First-principles data

| formula | symmetry | method | remark | highest optical phonon frequency at Γ [1/cm] |
|---|---|---|---|---|
| V₇Mo | P4/mmm, No. 123 | SevenNet-0 (machine-learned potential) | without LO-TO splitting | 200 |
| ScYSe₃ | P2₁/m, No. 11 | r2SCAN | without LO-TO splitting | 292 |
| Pb₅HgS₃Te₃ | P3m1, No. 156 | SevenNet-l3i5 (machine-learned potential) | without LO-TO splitting | 209 |
| Cs2K3AuO2Te | P-4m2 | PBEsol | without LO-TO splitting | 579 |
| RaPtCl₆ | R3̄m, No. 166 | BEEF-vdW | without LO-TO splitting | 314 |
| W₄PdGaS₈ | F4̄3m, No. 216 | HSE06 | without LO-TO splitting | 603 |
| Ta₄Pt₃ | P6/mmm, No. 191 | EAM (force field) | without LO-TO splitting | 209 |
| Rh₇Cd | Fm3̄m, No. 225 | PET-OMat-S (machine-learned potential) | without LO-TO splitting | 246 |